[r²SCAN] the C11b WSi2(110) / about 10 Å of melt-quenched TiN / C11b WSi2(110) junction, the lowest in energy of 3 small samples, listed from the bottom up, close-packed rows parallel (remark: this method missed its lab check; a learned potential made the glass): rigid work of separation (at the weakest rigid cut) = 3.26 J/m², relaxed work of separation (at the weakest rigid cut) = 2.12 J/m², rigid work of separation (between the lower WSi2 and the TiN) = 3.40 J/m², rigid work of separation (between the TiN and the upper WSi2) = 3.26 J/m²
[r²SCAN] aluminium nitride (space group P6₃mc, #186), cleavage along the (01-12) plane, wurtzite structure, a corrugated cut whose sides interlock by 0.61 Å, with N outermost on both sides (remark: not checked against measurements; may depend on the slab's thickness; this cut was chosen for its relaxed work, and a flat one may break fewer bonds): rigid work of separation (both faces together, unrelaxed) = 9.09 J/m², rigid work of separation per broken bond = 3.23 eV
[RPBE] about 20 Å of melt-quenched TaN sandwiched between fcc Cu(111) contacts, most stable of 3 small sampled cells, bottom-to-top order, close-packed rows aligned, the two electrodes aligned (remark: the same calculation in r2SCAN missed its lab check; a learned potential made the glass): rigid work of separation (at the weakest rigid cut) = 2.05 J/m², relaxed work of separation (at the weakest rigid cut) = 1.18 J/m², rigid work of separation (between the lower Cu and the TaN) = 2.05 J/m², rigid work of separation (between the TaN and the upper Cu) = 2.59 J/m²
[RPBE] L12 Al3Sc(111) / about 5 Å of melt-quenched TaN / L12 Al3Sc(111) junction, most stable of 3 small sampled cells, bottom-to-top order, close-packed rows aligned, the two electrodes aligned (remark: the same calculation in r2SCAN missed its lab check; a learned potential made the glass; the film has reacted with the leads): rigid work of separation (at the weakest rigid cut) = 2.23 J/m², rigid work of separation (between the lower Al3Sc and the TaN) = 3.57 J/m², rigid work of separation (between the TaN and the upper Al3Sc) = 3.75 J/m²
[RPBE] CsCl-type IrAl(110) / about 10 Å of melt-quenched TaN / CsCl-type IrAl(110) junction, best of 3 small samples by total energy, bottom/middle/top order, close-packed rows ∥ close-packed rows (remark: the same calculation in r2SCAN missed its lab check; a learned potential made the glass): rigid work of separation (at the weakest rigid cut) = 3.51 J/m², relaxed work of separation (at the weakest rigid cut) = 3.06 J/m², rigid work of separation (between the lower IrAl and the TaN) = 4.25 J/m², rigid work of separation (between the TaN and the upper IrAl) = 3.95 J/m²
[PBEsol] CsCl-type NiAl(110) / about 10 Å of melt-quenched W2C / CsCl-type NiAl(110) junction, best of 3 small samples by total energy, bottom/middle/top order, close-packed rows ∥ close-packed rows (remark: the same calculation in r2SCAN missed its lab check; a learned potential made the glass; the film is partly ordered): rigid work of separation (at the weakest rigid cut) = 3.60 J/m², relaxed work of separation (at the weakest rigid cut) = 3.33 J/m², rigid work of separation (between the lower NiAl and the W2C) = 4.56 J/m², rigid work of separation (between the W2C and the upper NiAl) = 3.77 J/m²
[r²SCAN] about 10 Å of melt-quenched TaN sandwiched between fcc Rh(111) contacts, lowest-energy of 3 small cells, bottom to top, close-packed rows parallel, twin-related leads (remark: this method missed its lab check; a learned potential made the glass; the film is partly ordered; it has moments that may be an artifact): rigid work of separation (at the weakest rigid cut) = 3.50 J/m², relaxed work of separation (at the weakest rigid cut) = 3.39 J/m², rigid work of separation (between the lower Rh and the TaN) = 5.62 J/m², rigid work of separation (between the TaN and the upper Rh) = 6.32 J/m²
[r²SCAN] Mo/TaN/Mo trilayer of bcc Mo(110) and approximately 15 Å of TaN quenched from the melt, mean of 3 small samples, listed from the bottom up, close-packed rows parallel (remark: this method missed its lab check; a learned potential made the glass; it has moments that may be an artifact): rigid work of separation (at the weakest rigid cut) = 4.99 J/m², relaxed work of separation (at the weakest rigid cut) = 3.19 J/m²
[RPBE] about 10 Å of melt-quenched Ta₃SiN₂ sandwiched between fcc Ir(111) contacts, most stable of 3 small sampled cells, bottom-to-top order, close-packed rows aligned, the two electrodes aligned (remark: the same calculation in r2SCAN missed its lab check; a learned potential made the glass): rigid work of separation (at the weakest rigid cut) = 3.15 J/m², relaxed work of separation (at the weakest rigid cut) = 2.98 J/m², rigid work of separation (between the lower Ir and the Ta3SiN2) = 4.83 J/m², rigid work of separation (between the Ta3SiN2 and the upper Ir) = 5.30 J/m²
[r²SCAN] about 15 Å of melt-quenched TiN sandwiched between fcc Rh(111) contacts, most stable of 3 small sampled cells, bottom-to-top order, close-packed rows aligned, the two electrodes aligned (remark: this method missed its lab check; a learned potential made the glass; the film is partly ordered; it has moments that may be an artifact): rigid work of separation (at the weakest rigid cut) = 3.57 J/m², relaxed work of separation (at the weakest rigid cut) = 3.40 J/m², rigid work of separation (between the lower Rh and the TiN) = 5.43 J/m², rigid work of separation (between the TiN and the upper Rh) = 4.84 J/m²
[r²SCAN] L12 Al3Sc(111) / about 10 Å of melt-quenched TiN / L12 Al3Sc(111) junction, mean of 3 small samples, listed from the bottom up, close-packed rows parallel, the two leads twinned (remark: this method missed its lab check; a learned potential made the glass; the film has reacted with the leads; it has moments that may be an artifact): rigid work of separation (at the weakest rigid cut) = 2.50 J/m²
[r²SCAN] about 10 Å of melt-quenched Ta₂N sandwiched between fcc Ir(111) contacts, mean of 3 small samples, listed from the bottom up, close-packed rows parallel, the two leads twinned (remark: this method missed its lab check; a learned potential made the glass): rigid work of separation (at the weakest rigid cut) = 3.83 J/m², relaxed work of separation (at the weakest rigid cut) = 3.57 J/m²
[PBEsol] bcc Mo(110) / about 7 Å of melt-quenched MoO2 / fcc Rh(111) junction, the lowest in energy of 3 small samples, listed from the bottom up, matched at 14:15 surface cells, strained by up to 1.7%, each crystal's close-packed rows turned from the last one's by 11° (remark: the same calculation in r2SCAN missed its lab check; a learned potential made the glass): rigid work of separation (at the weakest rigid cut) = 1.62 J/m², relaxed work of separation (at the weakest rigid cut) = 0.81 J/m², rigid work of separation (between the lower Mo and the MoO2) = 9.78 J/m², rigid work of separation (between the MoO2 and the upper Rh) = 6.24 J/m²
[r²SCAN] about 10 Å of melt-quenched Ta₃SiN₂ sandwiched between fcc Cu(111) contacts, mean of 3 small samples, listed from the bottom up, close-packed rows parallel, the two leads twinned (remark: this method missed its lab check; a learned potential made the glass): rigid work of separation (at the weakest rigid cut) = 2.75 J/m², relaxed work of separation (at the weakest rigid cut) = 2.40 J/m²
[PBEsol] bcc Mo(110) / about 7 Å of melt-quenched MoO2 / bcc W(110) junction, the lowest in energy of 3 small samples, listed from the bottom up, strained by up to 0.3%, close-packed rows parallel (remark: the same calculation in r2SCAN missed its lab check; a learned potential made the glass; the film has reacted with the leads): rigid work of separation (at the weakest rigid cut) = 2.39 J/m², relaxed work of separation (at the weakest rigid cut) = 1.01 J/m², rigid work of separation (between the lower Mo and the MoO2) = 6.65 J/m², rigid work of separation (between the MoO2 and the upper W) = 9.71 J/m²
[PBEsol] W/Ti₃SiN₄/W trilayer of bcc W(110) and approximately 10 Å of Ti₃SiN₄ quenched from the melt, best of 3 small samples by total energy, bottom/middle/top order, close-packed rows ∥ close-packed rows (remark: the same calculation in r2SCAN missed its lab check; a learned potential made the glass): rigid work of separation (at the weakest rigid cut) = 4.15 J/m², relaxed work of separation (at the weakest rigid cut) = 2.54 J/m², rigid work of separation (between the lower W and the Ti3SiN4) = 7.15 J/m², rigid work of separation (between the Ti3SiN4 and the upper W) = 6.08 J/m²
[r²SCAN] W/TaN/W trilayer of bcc W(110) and approximately 10 Å of TaN quenched from the melt, best of 3 small samples by total energy, bottom/middle/top order, close-packed rows ∥ close-packed rows (remark: this method missed its lab check; a learned potential made the glass): rigid work of separation (at the weakest rigid cut) = 5.24 J/m², relaxed work of separation (at the weakest rigid cut) = 3.39 J/m², rigid work of separation (between the lower W and the TaN) = 5.75 J/m², rigid work of separation (between the TaN and the upper W) = 5.76 J/m²
[r²SCAN] Al-terminated θ-CuAl2(110) / about 10 Å of melt-quenched TiN / Al-terminated θ-CuAl2(110) junction, best of 3 small samples by total energy, bottom/middle/top order, close-packed rows ∥ close-packed rows (remark: this method missed its lab check; a learned potential made the glass): rigid work of separation (at the weakest rigid cut) = 2.18 J/m², relaxed work of separation (at the weakest rigid cut) = 1.72 J/m², rigid work of separation (between the lower CuAl2 and the TiN) = 2.18 J/m², rigid work of separation (between the TiN and the upper CuAl2) = 2.49 J/m²
[r²SCAN] Ru(hcp)(0001) / a-TiN, about 5 Å, melt-quenched / Ru(hcp)(0001), best of 3 small samples by total energy, bottom/middle/top order, close-packed rows ∥ close-packed rows (remark: this method missed its lab check; a learned potential made the glass; the film has reacted with the leads): rigid work of separation (at the weakest rigid cut) = 4.25 J/m², relaxed work of separation (at the weakest rigid cut) = 3.19 J/m², rigid work of separation (between the lower Ru and the TiN) = 4.25 J/m², rigid work of separation (between the TiN and the upper Ru) = 4.74 J/m²
[r²SCAN] MnP-type NiSi(010) / about 5 Å of melt-quenched TiN / MnP-type NiSi(010) junction, best of 3 small samples by total energy, bottom/middle/top order, close-packed rows ∥ close-packed rows (remark: this method missed its lab check; a learned potential made the glass; the film has reacted with the leads): rigid work of separation (at the weakest rigid cut) = 3.25 J/m², relaxed work of separation (at the weakest rigid cut) = 1.92 J/m², rigid work of separation (between the lower NiSi and the TiN) = 3.33 J/m², rigid work of separation (between the TiN and the upper NiSi) = 3.25 J/m²
[PBEsol] C11b WSi2(110) / about 10 Å of melt-quenched TaN / C11b WSi2(110) junction, best of 3 small samples by total energy, bottom/middle/top order, close-packed rows ∥ close-packed rows (remark: the same calculation in r2SCAN missed its lab check; a learned potential made the glass): rigid work of separation (at the weakest rigid cut) = 4.24 J/m², relaxed work of separation (at the weakest rigid cut) = 3.50 J/m², rigid work of separation (between the lower WSi2 and the TaN) = 4.72 J/m², rigid work of separation (between the TaN and the upper WSi2) = 4.24 J/m²
[r²SCAN] the CsCl-type RuAl(110) / about 10 Å of melt-quenched TaN / CsCl-type RuAl(110) junction, the lowest in energy of 3 small samples, listed from the bottom up, close-packed rows parallel (remark: this method missed its lab check; a learned potential made the glass; it has moments that may be an artifact): rigid work of separation (at the weakest rigid cut) = 4.20 J/m², relaxed work of separation (at the weakest rigid cut) = 4.01 J/m², rigid work of separation (between the lower RuAl and the TaN) = 5.02 J/m², rigid work of separation (between the TaN and the upper RuAl) = 4.66 J/m²